At the r²SCAN level, Sr3Au2Al3 (No. 63) shows a V/N of 26.8 Å³ per atom.
At the r²SCAN level, ZrNiAl2 (No. 166) shows a V/N of 15.5 Å³ per atom.